Computed values

In-Ga-Zn oxide (amorphous, 1:3:6 metal atomic ratio), Zn atom (bonded to 4 O; 3.08 Å from the defect) at an O vacancy holding two H (charge +2; as one H on metal and a hydroxyl; the missing O was bonded to 4 Zn; nearest metals Zn at 1.8 Å, Zn at 2.1 Å, Zn at 2.7 Å, Zn at 2.9 Å and Ga at 3.5 Å)
functional: LAK on r2SCAN geometries
remark: such values missed their lab check; a learned potential made the glass
electric quadrupole interaction constant C_Q(⁶⁷Zn): -18.6 MHz

breakdown of CCCO already adsorbed on rhodium (100) into C2* and CO*
functional: harmonic transition-state theory on RPBE//rev-vdW-DF2
log10 of the rate constant of the forward reaction in s⁻¹ at 200 °C: 7.0
log10 of the rate constant of the forward reaction in s⁻¹ at 300 °C: 8.1
log10 of the rate constant of the forward reaction in s⁻¹ at 400 °C: 8.9
300 °C reverse rate constant per site at unit coverages, log10(k/s⁻¹): 3.9

gallium zinc oxide (amorphous, 1 Ga per 5 Zn), Zn atom (bonded to 4 O; 2.70 Å from the defect) at interstitial H (charge -1; as H on metal; nearest metals Zn at 1.5 Å, Zn at 2.0 Å, Zn at 2.7 Å, Zn at 2.8 Å and Zn at 3.0 Å)
functional: HSE06 on r2SCAN geometries
remark: such values missed their lab check; a learned potential made the glass; usually not the lowest form at this charge
electric quadrupole interaction constant C_Q(⁶⁷Zn): 16.4 MHz

alpha-AlF3 in R-3c, Sc on Al's site
functional: r2SCAN with HSE06 band edges
remark: a further charge may be stable
most positive thermodynamically stable charge state: 0.00 e
minimum stable charge state: -1 e